According to HSE06 hybrid DFT, a neutral Al-site vacancy (VAl) (site 1 of 3) in Ti4AgAl5 in P4/mmm, #123 (40-atom cell) has a DOS within ~0.4 eV of EF of 0.482 states/eV per atom.
According to optB88-vdW, the (100) surface of tetragonal YOCl in P4/nmm (3.9 Å film) (remark: doubtful: it includes the strain energy of another functional's geometry) has a surface energy γ of 0.6 J/m2.
At the GGA-PBEsol level, a slab cut parallel to the (100) plane of Ca4Sb2N (about 10 Å thick (on the ordered crystal's own axes)) shows a WF of 4.0 eV.
At the HSE06 hybrid DFT level, Mg4La4BiSb3O2 in Amm2, #38 shows a ΔEf of -1.5 eV/atom.